Computed values

[PBEsol] CsKH2F4 (space group I422), +2.4% biaxial strain in the (001) plane: unit cell dimension a = 6.067 Å, lattice parameter c = 7.204 Å, mass density = 3.131 g/cm³, avg. NN distance r_NN = 1.606 Å, shortest Cs–neighbor distance in the first coordination shell = 2.972 Å, longest Cs bond length in the first coordination shell = 2.972 Å
[rVV10] PbSi2CGe2 (space group P3m1, No. 156), under biaxial strain of +1.6% in the (0001) plane: unit cell dimension a = 3.329 Å, lattice parameter c = 12.64 Å, mass density = 5.759 g/cm³, avg. NN distance r_NN = 2.297 Å, shortest Ge–neighbor distance in the first coordination shell = 2.403 Å, longest Ge bond length in the first coordination shell = 2.514 Å
[PBEsol] CrNaO2 (space group C2/m, No. 12), under biaxial strain of -3% in the (001) plane: unit cell dimension a = 4.894 Å, length of lattice vector b = 2.891 Å, lattice parameter c = 5.679 Å, mass density = 4.635 g/cm³, avg. NN distance r_NN = 2.060 Å, shortest Na–neighbor distance in the first coordination shell = 2.302 Å
[r2SCAN] ordered WS1.5Se0.5, two-dimensional (2D) nanosheet: unit cell dimension a = 3.216 Å, length of lattice vector b = 11.12 Å, avg. NN distance r_NN = 2.427 Å, thickness d from the bottommost to the topmost atom = 3.482 Å
[PBE] Fe7Mn (space group P2/m, No. 10), under biaxial strain of +3% in the (001) plane: unit cell dimension a = 2.525 Å, length of lattice vector b = 4.140 Å, lattice parameter c = 9.137 Å, mass density = 7.802 g/cm³, avg. NN distance r_NN = 2.428 Å, shortest Fe–neighbor distance in the first coordination shell = 2.415 Å
[PBE] AlIn2ScO6 (space group Cm, No. 8), uniaxial strain ε = -0.5% along [100]: unit cell dimension a = 13.05 Å, length of lattice vector b = 3.275 Å, lattice parameter c = 6.261 Å, mass density = 5.054 g/cm³, avg. NN distance r_NN = 1.956 Å, shortest In–neighbor distance in the first coordination shell = 2.008 Å
[PBE+D3(BJ)] Zr3HfSSe7 (space group P3m1, No. 156): unit cell dimension a = 3.719 Å, lattice parameter c = 24.05 Å, mass density = 5.979 g/cm³, avg. NN distance r_NN = 2.659 Å
[PBEsol] TiZrPb2O6 (space group I4mm, No. 107), uniaxial strain ε = +2.4% along [001]: unit cell dimension a = 5.636 Å, lattice parameter c = 8.495 Å, mass density = 7.994 g/cm³, avg. NN distance r_NN = 2.041 Å, shortest Pb–neighbor distance in the first coordination shell = 2.530 Å, longest Pb bond length in the first coordination shell = 2.869 Å
[PBEsol] SnRuSr2O6 (space group I4/m, No. 87): unit cell dimension a = 5.582 Å, lattice parameter c = 8.111 Å, mass density = 6.453 g/cm³, avg. NN distance r_NN = 2.106 Å
[PBEsol] AuCs2F4 (space group I4/mmm, No. 139), under biaxial strain of +1.2% in the (001) plane: unit cell dimension a = 4.741 Å, lattice parameter c = 13.68 Å, mass density = 5.818 g/cm³, avg. NN distance r_NN = 2.390 Å, shortest Au–neighbor distance in the first coordination shell = 2.053 Å, longest Au bond length in the first coordination shell = 2.371 Å
[PBEsol] FeNi3 (space group P2/m, No. 10): unit cell dimension a = 4.279 Å, length of lattice vector b = 2.459 Å, lattice parameter c = 8.171 Å, mass density = 9.096 g/cm³, avg. NN distance r_NN = 2.429 Å, conventional-cell β = 99.86 degrees
[PBE] AlGaInSb3 (space group P3m1, No. 156): unit cell dimension a = 4.497 Å, lattice parameter c = 11.04 Å, mass density = 4.956 g/cm³, avg. NN distance r_NN = 2.722 Å, shortest Ga–neighbor distance in the first coordination shell = 2.702 Å, longest Ga bond length in the first coordination shell = 2.734 Å